DFT results

According to AM05, In₄Sb₃As in P4̄3m, No. 215 has a formation energy of -0.13 eV/atom.

At the PBE level, Sc₃TlN in Pm3̄m, No. 221 shows a formation energy of -1.10 eV/atom.

When HfC (Fm-3m) is measured, the formation enthalpy is -230.1 kJ/mol (298 K). According to PBEsol, hafnium carbide in P6₃mc, No. 186 (remark: doubtful: it includes the strain energy of another functional's geometry) has a formation energy of -0.40 eV/atom.

According to rSCAN, ZrSiGe₂ in P3m1, No. 156 (remark: doubtful: it includes the strain energy of another functional's geometry) has a formation energy of 0.28 eV/atom.

At the SevenNet-l3i5 (machine-learned potential) level, Pb₂STe in P4/mmm, No. 123 shows a formation energy of -0.40 eV/atom.

According to r2SCAN, WMo3N4 in P3m1 (P3m1 order with 12% unlike pairs) has a formation energy of -0.45 eV/atom.

According to SevenNet-l3i5 (machine-learned potential), Pb₂HfTiO₆ in Fm3̄m, No. 225 has a formation energy of -2.42 eV/atom.

According to LDA, Ge2SbBiTe5 in P3m1 has a formation energy of -0.13 eV/atom.

According to r2SCAN, In₃NAs₂ in P3m1, No. 156 has a formation energy of -0.08 eV/atom.

At the PBE level, In₇AlAs₈ in P4̄2m, No. 111 shows a formation energy of -0.27 eV/atom.

At the SCAN level, B2 TiPd in Pm3̄m, No. 221 (remark: doubtful: it includes the strain energy of another functional's geometry) shows a formation energy of -0.55 eV/atom.

According to PBE, TiMoCo₄ in F4̄3m, No. 216 (remark: doubtful: it includes the strain energy of another functional's geometry) has a formation energy of -0.06 eV/atom.